{"formula": "amorphous Ga-Zn mixed oxide with a molar Ga-to-Zn ratio of 1:2", "case": "O atom (bonded to 1 Ga and 3 Zn; 3.95 Å from the defect) at an O vacancy holding one H (charge +1; as H on metal; the missing O was bonded to 1 Ga and 3 Zn; nearest metals Zn at 1.8 Å, Zn at 1.9 Å, Zn at 2.8 Å, Ga at 3.0 Å and Zn at 3.2 Å)", "xc": "LAK on r2SCAN geometries", "remark": "such values missed their lab check; a learned potential made the glass; includes a lasting rearrangement of the glass", "quadrupole coupling C_Q of ¹⁷O [MHz]": -2.72}
{"formula": "amorphous Ga-Zn mixed oxide with a molar Ga-to-Zn ratio of 2:1", "case": "O atom (bonded to 1 Ga and 3 Zn; 2.39 Å from the defect) at an O vacancy holding two H (charge 0; as two H on metals; the missing O was bonded to 2 Ga and 1 Zn; nearest metals Ga at 1.7 Å, Ga at 1.9 Å, Zn at 2.0 Å, Zn at 3.0 Å and Ga at 3.1 Å)", "xc": "r2SCAN", "remark": "such values missed their lab check; a learned potential made the glass", "quadrupole coupling C_Q of ¹⁷O [MHz]": 2.25, "field-gradient asymmetry η": 0.61}
{"formula": "amorphous In-Ga-Zn oxide (In:Ga:Zn = 3:1:2)", "case": "O atom (bonded to 3 In and 1 Ga; to 2 In and 1 Ga without the defect; 3.66 Å from the defect) at two interstitial H from a split H2 (charge 0; as one H on metal and a hydroxyl; the metals nearest to either H are Zn at 1.6 Å, Zn at 1.9 Å, Ga at 2.3 Å, Zn at 2.5 Å and In at 2.7 Å)", "xc": "r2SCAN", "remark": "such values missed their lab check; a learned potential made the glass; includes a lasting rearrangement of the glass; the sign means little, as η is near 1", "quadrupole coupling C_Q of ¹⁷O [MHz]": -2.58, "field-gradient asymmetry η": 0.96}
{"formula": "amorphous 2:3:1 indium-gallium-zinc oxide", "case": "O atom (bonded to 1 In and 2 Ga at 1.84 to 2.19 Å), defect-free quenched configuration #6", "xc": "LAK on r2SCAN geometries", "remark": "such values missed their lab check; a learned potential made the glass", "quadrupole coupling C_Q of ¹⁷O [MHz]": 4.66}
{"formula": "glassy In2O3", "case": "O atom (bonded to 4 In; 3.20 Å from the defect) at interstitial H (charge -1; as a hydroxyl; nearest metals In at 2.5 Å, In at 2.6 Å, In at 2.8 Å, In at 2.8 Å and In at 3.0 Å)", "xc": "HSE06 on r2SCAN geometries", "remark": "such values missed their lab check; a learned potential made the glass; it may ionize in a larger cell; metals trap two of the electrons, and in HSE06 such forms are almost never as stable as charge +1; includes a lasting rearrangement of the glass", "quadrupole coupling C_Q of ¹⁷O [MHz]": -2.29}
{"formula": "amorphous 3:1:1 indium-gallium-zinc oxide", "case": "O atom (bonded to 2 In and 2 Ga; 3.02 Å from the defect) at an O vacancy holding one H (charge -1; as H on metal; the missing O was bonded to 2 In and 1 Ga; nearest metals In at 2.0 Å, Ga at 2.2 Å, In at 2.3 Å, In at 3.4 Å and Ga at 3.6 Å)", "xc": "HSE06 on r2SCAN geometries", "remark": "such values missed their lab check; a learned potential made the glass; metals trap two of the electrons, and in HSE06 such forms are almost never as stable as charge +1", "quadrupole coupling C_Q of ¹⁷O [MHz]": 4.54}
{"formula": "amorphous In-Ga mixed oxide with a molar In-to-Ga ratio of 2:1", "case": "O atom (bonded to 4 In; 3.70 Å from the defect) at interstitial H (charge +1; as a hydroxyl; nearest metals Ga at 2.2 Å, Ga at 2.5 Å, In at 2.7 Å, In at 2.8 Å and Ga at 2.8 Å)", "xc": "LAK on r2SCAN geometries", "remark": "such values missed their lab check; a learned potential made the glass", "quadrupole coupling C_Q of ¹⁷O [MHz]": 1.91}
{"formula": "amorphous In-Ga-Zn oxide (In:Ga:Zn = 3:2:1)", "case": "O atom (bonded to 3 In and 1 Ga; 3.56 Å from the defect) at an O vacancy (charge 0; the missing O was bonded to 1 In, 1 Ga and 1 Zn; nearest metals Zn at 2.1 Å, In at 2.3 Å, Ga at 2.5 Å, Ga at 2.6 Å and Zn at 3.2 Å)", "xc": "HSE06 on r2SCAN geometries", "remark": "such values missed their lab check; a learned potential made the glass", "quadrupole coupling C_Q of ¹⁷O [MHz]": -2.71}